L12 ScPt3
functional: revTPSS
density: 16.92 g cm⁻³
density of states at the Fermi level: 0.73 per eV per atom

Ca3Au3In (Pnma, orthorhombic)
functional: r2SCAN
G-modulus: 21 GPa
Young's modulus: 57 GPa

Ti9C2O4 (P-3c1, trigonal), (10-11) face
functional: r2SCAN
E_surf: 2.12 J m⁻²

InAlN2 (Pna2_1, orthorhombic)
functional: DD-RSH-CAM
bandgap calculated with the DD-RSH-CAM functional: 3.24 eV
measured: Al0.5In0.5N (alloy, wurtzite, P63mc): optical gap = 2.56 eV (film, sputtered on sapphire, degenerate n-type 10^20-10^21 cm-3, Burstein-Moss shifted)

C49 zirconium disilicide
functional: r2SCAN
bulk modulus B0: 130 GPa

CdRh2O4 (Fd-3m, cubic), (100) face
functional: r2SCAN
ionization potential (IP): 4.19 eV

PrMg5 (P6/mmm, hexagonal)
functional: r2SCAN
formation enthalpy: -0.06 eV atom⁻¹

Y3Ir3Al (Cmcm, orthorhombic)
functional: r2SCAN
density: 10.01 g cm⁻³
formation energy ΔEcp relative to the most competing phases: 4 meV atom⁻¹
atomization energy per atom: 6.29 eV atom⁻¹
density of states at the Fermi level: 0.53 per eV per atom

Ir7In (Fm-3m, cubic)
functional: r2SCAN
G-modulus: 181 GPa
Young's modulus: 458 GPa

Ta8Ru (I4/mmm, tetragonal)
functional: r2SCAN
formation enthalpy: -0.15 eV atom⁻¹

KAs4O6(N3) (P6/mmm)
functional: HSE06
computed VBM–CBM gap: 4.03 eV

SrCu2O2 (I4_1/amd, tetragonal)
functional: HSE06
computed VBM–CBM gap: 3.23 eV
measured: band gap = 3.3 eV (tetragonal, direct)

ZnAlON (Pca2_1, orthorhombic)
functional: the study of doping limits (r2SCAN, against HSE06's band edges)
Fermi-level limit for hole doping, measured upward from the top of the valence band: 1.98 eV

Ba2Sc2O5 (Pbam)
functional: r2SCAN
separation between the STH level and the top of the valence band: 1.35 eV
self-trapped hole (STH) binding energy: 0.51 eV
depth of the self-trapped hole level on O: 1.35 eV

M'-yttrium orthotantalate (P2/c, monoclinic), tantalum-site ruthenium
functional: the study of a defect (r2SCAN, along one configuration coordinate)
full width at half-maximum (FWHM) of the defect-related PL band at 300 K: 0.59 eV
Huang-Rhys factor of the defect: 10.4

Nd3HoO6 (R-3, rhombohedral)
functional: r2SCAN
density: 6.95 g cm⁻³
formation energy ΔEcp relative to the most competing phases: -3 meV atom⁻¹

akimotoite (magnesium metasilicate)
functional: HSE06
computed minimum direct band gap: 8.25 eV
measured: MgSiO3 (enstatite, Pbca): band gap = 8.8 eV (300 K, normal-incidence specular reflectance)

copper(II) gallate (CuGa2O4) (I4_1/amd, tetragonal)
functional: r2SCAN+rVV10
maximum atomic magnetic moment μ_max: 0.69 μB
saturation magnetic polarisation Js: 0.00 T
energy change from FM to the most stable non-FM ordering: -4.2 meV per magnetic atom

SmCo4B4 (P42/n)
functional: r2SCAN
remark: 4f moments left out; the magnetic order is undecided
maximum atomic magnetic moment μ_max: 0.47 μB
saturation magnetic polarisation Js: 0.00 T
magnitude of the spin polarization at the Fermi level: 0.00 %
energy change from FM to the most stable non-FM ordering: -2 meV per magnetic atom

Ca12PbTi11(BO3)24 (P-1)
functional: r2SCAN
net spin moment: 0.00 μ_B/atom

CoPd8 (I4/mmm, tetragonal), (211) face
functional: r2SCAN
work function: 4.73 eV

Ca3Pd4Bi8 (Pbam, orthorhombic), fluorine interstitial
functional: r2SCAN+rVV10
Eb of one added F atom: 3.41 eV
lattice volume expansion due to a single fluorine interstitial: 8.4 Å^3
total magnetic moment of the cell with one extra F atom relative to the pristine cell: 0.00 μB

ScTi3N4 (Cmmm), (201) surface
functional: RPBE
DFT-RPBE adsorption energy E_ads of H: 0.37 eV
DFT-RPBE adsorption energy E_ads of N: 1.25 eV
ΔE_H* − ΔE_N* (RPBE): -0.888 eV

CdAl4Sb4S (I-4, tetragonal)
functional: r2SCAN+rVV10
formation enthalpy: -0.30 eV atom⁻¹

ScInSe3 (Fddd, orthorhombic)
functional: HSE06
computed minimum direct band gap: 1.68 eV
computed E_gap with SO coupling: 1.37 eV

CaScPd2 (Fm-3m)
functional: r2SCAN
formation enthalpy: -0.73 eV atom⁻¹

Rb2PbO2 (P-1, triclinic)
functional: r2SCAN+rVV10
G-modulus: 12 GPa
Young's modulus: 30 GPa

Fe6Ga2Al (C2/m, monoclinic), (10-1) face
functional: r2SCAN
E_surf: 1.87 J m⁻²

ZnInAsTe (Pca21)
functional: r2SCAN
density: 5.57 g cm⁻³
formation energy ΔEcp relative to the most competing phases: 14 meV atom⁻¹
atomization energy per atom: 2.71 eV atom⁻¹

TaS5 (P2_1/m, monoclinic), (012) face
functional: r2SCAN+D4
work function: 4.88 eV

La4O4SeS2 (Amm2, orthorhombic)
functional: r2SCAN
bulk modulus B0: 84 GPa

NiIr7N16 (P1)
functional: r2SCAN
bulk modulus B0: 343 GPa